Computed values

According to RPBE + transition-state theory with a kT/h prefactor, a Si dangling bond (backed by three Si, a centre of the Pb family) near the interface of Si(110) surface covered with SiO2 (0.8 Å into the Si from interface 2, total charge 0, reaction: Si• + H2 → Si-H + H) (remark: one path at one site in one model; the released atom ends up bonded, not free; the same calculation in HSE06 missed its lab check) has a log10 of the zero-point-corrected forward rate per second (at 125 °C) of 2.8 and a log10 of the zero-point-corrected forward rate per second (at 400 °C) of 7.2.